[r2SCAN] Co2SiGe (P21): formation energy per atom = -0.24 eV atom⁻¹
[GFN1-xTB (tight binding)] GeSi₂Sn (P2/m), +1% biaxial strain in the (010) plane: strain energy Es = 1.974 meV atom⁻¹, mean in-plane stress (negative in compression) = 1.277 GPa
[r2SCAN+D3(BJ)] C10H20MgO12 (P-1), at 1 GPa: mh* (harmonic average over directions) = 4.015 mₑ
[TM] CoGe₂Ni₇Si₂ (Pm), at 5 GPa: calculated band gap = 0.00 eV
[PBEsol] AlMnSi (Pnma): Voigt–Reuss–Hill shear modulus = 145.0 GPa, modulus of elasticity (Hill average) = 345.2 GPa, VRH Poisson's ratio = 0.190, longitudinal sound velocity vl (polycrystalline) = 8.591 km/s, speed of sound (shear waves, polycrystal) = 5.315 km/s
[EAM (force field)] AgPt₂ (I4/mmm): average volume per atom = 15.3 A^3/atom
[SOGGA] BrF₂I₃Rb₂ (Amm2), Amm2 order with 0% unlike pairs: conduction-band effective mass = 0.36 mₑ
[r2SCAN+D3(BJ)] Pt₄SSe₆Te (P3m1): second-order elastic constant C33 = 25.46 GPa, second-order elastic constant C44 = 25.34 GPa, VRH Poisson's ratio = 0.234